SiH<sub>3</sub>Cl* → SiH<sub>2</sub>Cl* + H* on tetragonal MoSi<sub>2</sub>(112), Si-terminated, 9.7 CO nm⁻² precoverage, A = 1.24 nm² by rev-vdW-DF2 (remark: the layer has a lower arrangement that the search missed; the surface itself rearranges; counts from the reactant's rearranged layer; the top may be too high, as its layer is in a higher form than the reactant's; may include a further rebuilding of the surface) → Si-H distance in the transition state (breaking bond) 1.74 Å, magnitude of the transition state's imaginary frequency (rigid slab) 73 cm-1, net Bader charge on the adsorbate in the transition state -0.18 e, zero-point correction to the forward barrier -0.03 eV
decomposition of adsorbed Si<sub>3</sub>H<sub>8</sub> to adsorbed SiH<sub>3</sub>SiHSiH<sub>3</sub> and adsorbed H on silicon-terminated C54 TiSi<sub>2</sub>(111) with 5.9 preadsorbed iodine atoms per square nanometer, A = 1.36 nm² by rev-vdW-DF2 (remark: the layer has a lower arrangement that the search missed) → Si-H distance in the transition state (breaking bond) 1.98 Å, magnitude of the transition state's imaginary frequency (rigid slab) 449 cm-1, net Bader charge on the adsorbate in the transition state -0.38 e, zero-point correction to the forward barrier -0.08 eV
the reaction SiHCH3* → SiCH3* + H* on Sc/Si-terminated ScSi(010) (axes c < a < b) by rev-vdW-DF2 → Si-H distance in the transition state (breaking bond) 2.40 Å, magnitude of the transition state's imaginary frequency (rigid slab) 261 cm-1, net Bader charge on the adsorbate in the transition state -1.20 e, zero-point correction to the forward barrier -0.08 eV
reaction SiH3N(CH3)2* → SiH2N(CH3)2* + H* on Si-terminated PtSi(011) (axes b < a < c) precovered with 3.8 CH3 per nm², A = 1.58 nm² by rev-vdW-DF2 → Si-H distance in the transition state (breaking bond) 1.59 Å, magnitude of the transition state's imaginary frequency (rigid slab) 92 cm-1, net Bader charge on the adsorbate in the transition state 0.01 e, zero-point correction to the forward barrier -0.03 eV
Si<sub>3</sub>H<sub>8</sub>* ⟶ SiH<sub>3</sub>SiH<sub>2</sub>SiH<sub>2</sub>* + H* at the Si-terminated (011) facet of RhSi (MnP structure type, lattice constants b < a < c) by rev-vdW-DF2 (remark: it probably has a faster way to split) → Si-H distance in the transition state (breaking bond) 2.02 Å, magnitude of the transition state's imaginary frequency (rigid slab) 173 cm-1, net Bader charge on the adsorbate in the transition state -0.04 e, zero-point correction to the forward barrier -0.02 eV
SiH<sub>3</sub>N(CH<sub>3</sub>)<sub>2</sub>(ads) → SiH<sub>2</sub>N(CH<sub>3</sub>)<sub>2</sub>(ads) + H(ads) on Si-terminated IrSi(011), axes b < a < c, at an Ir precoverage of 19.1 nm⁻², A = 1.57 nm² by rev-vdW-DF2 (remark: the saddle is mainly another motion than the bond's breaking) → Si-H distance in the transition state (breaking bond) 1.52 Å, magnitude of the transition state's imaginary frequency (rigid slab) 63 cm-1, net Bader charge on the adsorbate in the transition state 0.25 e, zero-point correction to the forward barrier -0.03 eV
the reaction cyclo[CH(CH3)CH2N(CH3)2SiHO]* → cyclo[CH(CH3)CH2N(CH3)2SiO]* + H* on Ni(111) by rev-vdW-DF2 → Si-H distance in the transition state (breaking bond) 1.94 Å, magnitude of the transition state's imaginary frequency (rigid slab) 271 cm-1, net Bader charge on the adsorbate in the transition state 0.60 e, zero-point correction to the forward barrier -0.04 eV
hydrogen transfer from cyclo[C(CH<sub>3</sub>)N(CH<sub>3</sub>)SiHN(CH<sub>3</sub>)]* to the Ni/Si-terminated NiSi(010) surface (axes b < a < c), giving cyclo[C(CH<sub>3</sub>)N(CH<sub>3</sub>)SiN(CH<sub>3</sub>)]* + H* by rev-vdW-DF2 → Si-H distance in the transition state (breaking bond) 1.61 Å, magnitude of the transition state's imaginary frequency (rigid slab) 800 cm-1, net Bader charge on the adsorbate in the transition state -0.89 e, zero-point correction to the forward barrier -0.06 eV